DFT results

We ran DFT-PBEsol on RuCoAl2 (space group P4/mmm) and found that its elastic constant C13 is 144.3 GPa, its elastic constant C33 is 342.4 GPa, its elastic constant C44 is 134.2 GPa, its Poisson's ratio (Hill average) is 0.258, its longitudinal speed of sound in a polycrystal is 7.060 km/s and its transverse speed of sound in a polycrystal is 4.031 km/s.

When Pb substituting for Al (next to 2 As and 2 P) in Ga3Al3P5As (space group P1) (1 in 6) is calculated with DFT (r2SCAN) (remark: doubtful: it includes the strain energy of another functional's geometry), the substitution energy is 2.94 eV.